Computed values

compound  system  theory  remark  binding energy Eb of the tungsten 4f7/2 level with respect to the Fermi energy after calibration to one experimental line [eV]  W 4f7/2 binding energy shift relative to the substrate peak [eV]
clean W(110)  surface W atom (bonded to 10 W, and to F of the adsorbate; level with the adsorbate-free surface's top heavy atom) beside intact adsorbed hexafluoroacetylacetone (enol), adsorbed at an areal density of 0.88/nm²  PBEsol ΔSCF on r2SCAN+rVV10 geometries  its lab check passed, but had no case like this  31.27  -0.12